Calculated properties

4H-SiC in #186, (S_C + Ga_Si) complex, 4H polytype, charge 0, spin 1/2, on the hexagonal site of C and the hexagonal site of Si, about C1 symmetry, nucleus: C with 4 Si at 1.88 to 1.89 Å, 3.56 Å from the atom with the most spin | r²SCAN on HSE06 geometries (remark: may not be the lowest state of this charge; the cell is far too small for this state; sensitive to the k-mesh) | atomic spin population (Voronoi partitioning) 0.007 electrons
monoclinic hafnium oxide in P21/c, #14, Tc-on-Hf substitution, charge 0, spin 3/2, about C1 symmetry, nucleus: Hf with 7 O at 2.05 to 2.27 Å, 3.35 Å from the atom with the most spin | HSE06 | atomic spin population (Voronoi partitioning) 0.006 electrons | s contribution to the site's PAW-sphere spin magnetisation 0.001 electrons | p-projected spin magnetization within the atom's PAW sphere 0.001 electrons | d-orbital spin population in the atom's PAW sphere 0.004 electrons